Simulation summary

Mn2IrPtSn2 in P-4m2
functional: r²SCAN+rVV10
remark: doubtful
MnPtSn–MnIrSn mixing energy (F$\bar{4}$3m endmembers as reference): 4.068 meV per atom